First-principles data

When the (11-20) surface plane of Hg2Se3Te2Zn3 (R3m, #160) (4.2 Å film) is calculated with r²SCAN, the ionization energy is 5.7 eV.
We ran DD-PBE0 on KSScSe (C2/m, #12) and found that its calculated band gap is 2.5 eV.